First-principles data

TlGaF₄ (C2/c, no. 15) was studied in HSE, where its computed energy gap equals 5.33 eV.
Ni₅Sb (Cmmm, no. 65) was studied in r²SCAN, where its computed energy gap equals 0.00 eV.
Within HSE, NbICl₃ (Immm, no. 71) is found to have a computed energy gap of 1.99 eV.
Within HSE, Sr₆CaSn(BO₃)₆ (R-3, no. 148) is found to have a computed energy gap of 5.88 eV.
Within HSE, Rb2KNaI4 (P2/m) is found to have a computed energy gap of 4.77 eV.
Within HSE, MgCo₅MnO₁₂ (P1, no. 1) is found to have a computed energy gap of 2.58 eV.
Within HSE, Ca₂W₃O₈ (Cm, no. 8) is found to have a computed energy gap of 1.98 eV.
C9H10Cl2N2 (P-1) was studied in HSE, where its computed energy gap equals 3.23 eV.